Calculated properties

## Sc2PtPd [Fm-3m], (110) surface, 6.9 Å film
DFT-r2SCAN results
specific surface energy: 1.31 J m⁻²

## CaAlSi [I41md], (100) surface, 12.6 Å film
MACE-MPA-0 (machine-learned potential) results
specific surface energy: 0.84 J m⁻²

## NaInSe2 [R-3m], (11-20) surface, 7.9 Å film
DFT-r2SCAN results
specific surface energy: 0.33 J m⁻²

## Au$_2$Nb$_3$ [I4/mmm], (110) facet, 4.8 Å thick film
r²SCAN+SOC results
remark: doubtful: it includes the strain energy of another functional's geometry
specific surface energy: 1.73 J m⁻²

## AgAu$_3$Sc$_2$ [P4mm], (110) facet, 9.9 Å thick film
DFT-HSE06 results
remark: doubtful: it includes the strain energy of another functional's geometry
specific surface energy: 1.21 J m⁻²

## RhMnTiHf [P4mm], (110) facet, 10.9 Å thick film
DFT-r2SCAN results
remark: doubtful
specific surface energy: 2.06 J m⁻²

## NiRu$_4$Si$_5$ [C2/m], (100) facet, 17.6 Å thick film
DFT-PBEsol results
specific surface energy: 1.81 J m⁻²

## Al$_5$PdCo$_4$ [P4/mmm], (101) facet, 11.0 Å thick film
SevenNet-l3i5 (machine-learned potential) results
specific surface energy: 2.07 J m⁻²